DFT-PBEsol predicts that NaSr$_{4}$B$_{3}$N$_{6}$ in Im$\bar{3}$m, cubic has a calculated smallest direct gap of 2.808 eV.
rMS-RPBEl predicts that GaSn in P$\bar{6}$m2, hexagonal has a volume of 23 Å³ per atom.
hybrid DFT (HSE06) predicts that AuBiTe$_{2}$ in R$\bar{3}$m, rhombohedral (remark: without LO-TO splitting) has a top optical phonon of 121 cm⁻¹.
PET-OMat-S (machine-learned potential) predicts that Na$_{2}$HgBr$_{2}$I$_{2}$ in P1, triclinic has a lowest optical phonon at the zone centre (negative if imaginary) of 26.17 cm⁻¹.
DFT (r2SCAN) gives PbCd2Te3 in Pmn21 a lowest optical phonon at the zone centre (negative if imaginary) of 11.56 cm⁻¹.
HSE06+BSE gives ordered Sc$_{0.5}$Al$_{0.5}$N in P3m1, trigonal (+1% biaxial strain in the (11-20) plane) a binding energy of the lowest direct exciton of 0.318 eV, an energy of the lowest bright exciton of 4.039 eV and a refractive index at 589 nm with excitons of 2.534.
hybrid DFT (HSE06) predicts that FeRhAl$_{2}$ in P4/mmm, tetragonal has a net moment of 0.1 μB per atom.
DFT-PBEsol gives ordered ZnS$_{0.25}$Se$_{0.75}$ in P3m1, trigonal (-1% biaxial strain in the (0001) plane) a static permittivity of 10.
hybrid DFT (HSE06) gives Ag$_{3}$PS$_{4}$ (silver thiophosphate) in I$\bar{4}$2m, tetragonal an energy of formation of -0.3 eV per atom.
DFT-PBEsol predicts that Zr$_{2}$Ti$_{3}$VO$_{2}$ in Imm2, orthorhombic has a calculated band gap of 0.0 eV.
SCAN predicts that BaRhInSn in R3m, rhombohedral has a density of states within about 0.2 eV of the Fermi level of 0.629 states/eV per atom and a mean Fermi velocity of 4.650 10⁵ m/s.
DFT (LDA) predicts that V3Zn in P4/mmm has an elastic Debye temperature of 394.8 K.
PET-MAD-S 1.6 (machine-learned potential) gives PbCd$_{4}$S$_{3}$Se$_{2}$ in C2/m, monoclinic a shear modulus (Hill average) of 30.35 GPa, a Young's modulus (Hill average) of 78.94 GPa, a Poisson's ratio (Hill average) of 0.300, a longitudinal speed of sound in a polycrystal of 3.978 km/s, a transverse speed of sound in a polycrystal of 2.125 km/s and an elastic Debye temperature of 250.3 K.
DFT-PBEsol predicts that Y$_{6}$Ge$_{3}$Se$_{2}$S in C2/m, monoclinic (remark: without LO-TO splitting) has a top optical phonon of 227 cm⁻¹.
hybrid DFT (HSE06) gives Cu2Sn in Fm-3m a volume of 18 Å³ per atom.
mBJ gives MgSnGe$_{2}$O$_{4}$ in I4mm, tetragonal a mean electron mass of 0.44 electron masses.